DFT results

- β-silicon carbide, substitutional iron on the silicon site (Fe_Si), 1 × 10^20 defects per cm^3, each with charge -1 and 5 unpaired electrons, no phonon scattering by free carriers: r2SCAN + T-matrix and Boltzmann transport (remark: this method missed its lab check on dopants that give free carriers; leaves out scattering by the defect's spin or reorientation; may not be converged in the phonon mesh) lattice thermal conductivity at 300 K (with only the defect's mass change) 323 W/(m K)